Calculated properties

LaTi2In3 (P4/mmm), on the lattice of LaSc2In3 / HSE06 / density of states within about 0.2 eV of the Fermi level 0.565 states/eV per atom / spin polarisation near the Fermi level -7.48 % / largest spin moment on one atom 1.546 μB
Mg6SO3Se2 (P1), +3% biaxial strain in the (100) plane / r²SCAN / static dielectric constant 8.7
PdBaAs (P-6m2) / PET-OMAD-S (machine-learned potential) / volume 25.4 Å³/atom
TiWC (Cm) / r²SCAN / density 10.78 g/cm³ / mean distance to the nearest neighbour 2.096 Å / lattice constant a 5.240 Å / lattice constant b 9.057 Å / lattice constant c 4.747 Å / β of the conventional cell 90.38 °
gamma-TeO2 (P212121) / HSE06 / theoretical band gap 4.24 eV [experiment: TeO2 (P41212): optical gap 3.5 eV]
Sr3ZnCuO5 (Imm2) / r²SCAN-L (remark: doubtful: it includes the strain energy of another functional's geometry) / formation energy -2.20 eV/atom
InGa3Al4P8 (R3m) / PET-OMat-S (machine-learned potential) / shear modulus (Hill average) 45.07 GPa / Young's modulus (Hill average) 112.9 GPa / elastic constant C11 143.1 GPa / elastic constant C12 46.26 GPa / elastic constant C13 37.57 GPa / elastic constant C33 156.8 GPa
ZnAl2ZrN4 (Pm) / r²SCAN / formation energy -1.25 eV/atom